N at the Σ9 (221)[1-10] symmetric tilt grain boundary in bcc Mo, one solute atom per 0.89 nm² by DFT-r2SCAN (remark: only its sign was checked against measurements) => Rice-Wang change in work of separation per solute atom, solute left in its as-cleaved position (negative if embrittling) 0.04 eV, ΔW_sep (solute at its as-cleaved surface site) 0.01 J/m^2